First-principles data

With transition-state theory on r2SCAN+rVV10, we obtain for a single adatom of W on Cu(100) with one quarter of its top-layer sites taken by Sn (remark: not checked against measurements; the adatom is metastable, as it's lower once it enters or rearranges the surface; the added element's arrangement is assumed) a rate per path of hopping in the easiest direction (25 °C) of 2e+06 s⁻¹, a rate per path of hopping in the easiest direction (100 °C) of 3e+07 s⁻¹, a rate per path of hopping in the easiest direction (250 °C) of 6.8e+08 s⁻¹ and a rate per path of hopping in the easiest direction (400 °C) of 3.9e+09 s⁻¹.